First-principles data

Ca2YGa6 (space group P6/mmm), (10-10) surface, 19.0 Å film by HSE12s => calculated Eg 0.00 eV
SrLaAsS (space group R3m), (11-20) surface, 8.6 Å film by hybrid DFT (HSE06) => calculated Eg 1.57 eV
Y₂SiGeO₇ (space group P4₃, tetragonal) by LAK => calculated Eg 5.42 eV
Ag2Al7 (space group P-31m), (11-20) surface, 10.2 Å film by optB88-vdW => calculated Eg 0.00 eV
Hf₃ZrC₄(110) (space group P4/mmm, tetragonal), t_film = 11.6 Å by HISS => calculated Eg 0.00 eV
NaBH4 (space group P42/nmc), (001) surface, 11.6 Å film by hybrid DFT (HSE06) => calculated Eg 7.03 eV
MgScZr, film, in (100) orientation,, ~8 Å thick, outermost Mg replaced by Al by DFT (r2SCAN) => calculated Eg 0.00 eV
YZr2Ga (space group Cmcm), (110) surface, 4.2 Å film by DFT-PBEsol => calculated Eg 0.00 eV
Ti2Pd2Sn (space group R-3m), (0001) surface, 14.2 Å film by PBEsol+DMFT => calculated Eg 0.00 eV
FeRhPd (space group P4/nmm), (100) surface, 5.4 Å film by hybrid DFT (HSE06) => calculated Eg 0.00 eV
HfZrSn (space group P6̄2m, hexagonal) by HISS => calculated Eg 0.00 eV
TiV2WSi2 (space group Pm) by DFT (r2SCAN) => calculated Eg 0.00 eV
Ba₂SnBi₂(010) (space group Immm, orthorhombic), t_film = 11.1 Å by hybrid DFT (HSE06) => calculated Eg 0.00 eV
YMn₂GeSi(100) (space group I4mm, tetragonal), t_film = 5.8 Å by hybrid DFT (HSE06) => calculated Eg 0.00 eV
ZrPdSn(112̄0) (space group P6₃/mmc, hexagonal), t_film = 9.3 Å by DFT (r2SCAN) => calculated Eg 0.00 eV
Ca₃Cu₄Ga₄(100) (space group I4̄3m, cubic), t_film = 11.2 Å by hybrid DFT (HSE06) => calculated Eg 0.00 eV
TaPt, (110) film, about 9 Å thick ({11-22} on the underlying hexagonal axes), with Cu for the outermost Pt by hybrid DFT (HSE06) => calculated Eg 0.00 eV
IrRh₄ (space group I4/m, tetragonal) by hybrid DFT (HSE06) => calculated Eg 0.00 eV
Nb₅Cr (space group Cmmm, orthorhombic) by hybrid DFT (HSE06) => calculated Eg 0.00 eV
orthorhombic silicon diarsenide (space group Pbam, orthorhombic), nanosheet, 1-layer by rVV10 => calculated Eg 1.29 eV
VMoC(112̄0) (space group P3m1, trigonal), t_film = 4.4 Å by r²SCAN+SOC => calculated Eg 0.00 eV [measured: bulk VMoC (hexagonal): band gap 0 eV (a metal, no gap)]
ZrVCuAgGa₄ (space group Pmm2, orthorhombic) by WC => calculated Eg 0.00 eV
CaCdPH (space group P63mc), (11-20) surface, 8.4 Å film by HISS => calculated Eg 2.59 eV
TiVInC (space group P63mc), (11-20) surface, 7.6 Å film by DFT-PBEsol => calculated Eg 0.00 eV
Rb₂PtAs₂ (space group Cmcm, orthorhombic) by DFT-PBEsol => calculated Eg 0.23 eV
CoGaGe, film, in (110) orientation,, approximately 10 Å thick, indexed in the unit cell of the ordered structure by DFT (LDA) => calculated Eg 0.00 eV
MgCdTe₂(110) (space group Pmc2₁, orthorhombic), t_film = 15.8 Å by hybrid DFT (HSE06) => calculated Eg 2.54 eV
Ni2AgIn2, (0001) film, about 10 Å thick (on the ordered crystal's own axes), with Al for the outermost In by PBEsol+DMFT => calculated Eg 0.00 eV
Ni₃Al (trinickel aluminide) (space group Pmmn, orthorhombic), (001)-oriented surface, t_film = 8.6 Å by DFT (LDA) => calculated Eg 0.00 eV [measured: bulk Ni3Al (Cu3Au type, Pm-3m): band gap 0 eV (a metal, no gap)]
ZrTiAg, film, in (101) orientation,, ~10 Å thick, outermost Ag replaced by Zn by DFT-PBEsol => calculated Eg 0.00 eV
La₃Al₂Sn₂ (space group Immm, orthorhombic) by hybrid DFT (HSE06) => calculated Eg 0.00 eV
HBiSe₂O₆ (space group Cc, monoclinic), nanosheet, N = 2 layers by r²SCAN+D3(BJ) => calculated Eg 3.74 eV